Ba1 H6 K1 Rh1 (F-43m) by r²SCAN → energy separation between the two highest valence bands 0.00 eV
nadorite (PbSbO2Cl) by r²SCAN → energy separation between the two highest valence bands 1.21 eV
B2 Ba1 Be2 F2 Mg1 O6 (P-3c1) by r²SCAN → energy separation between the two highest valence bands 0.00 eV
Zn4ZrTiO8 (C2/m) by r²SCAN → energy separation between the two highest valence bands 0.16 eV
Bi1 Ca1 O3 (R3) by r²SCAN → energy separation between the two highest valence bands 1.15 eV
Bi1 Ca1 Cl6 In1 (P-31c) by r2SCAN+rVV10 → energy separation between the two highest valence bands 0.02 eV
Ag2 Al2 S3 Te1 (C2) by r²SCAN → energy separation between the two highest valence bands 0.11 eV
Cs1 O8 Rh1 Se2 (P-3) by r²SCAN → energy separation between the two highest valence bands 0.29 eV
Dy1 Ho2 Li3 Te6 (C2/m) by r2SCAN+rVV10 → energy separation between the two highest valence bands 0.00 eV
HfP2S7 (Fddd) by r2SCAN+rVV10 → energy separation between the two highest valence bands 0.01 eV
Al1 In1 Se5 Sr2 (Cmc21) by r2SCAN+rVV10 → energy separation between the two highest valence bands 0.00 eV
Er1 I6 K1 Sn1 (P312) by r2SCAN+rVV10 → energy separation between the two highest valence bands 0.58 eV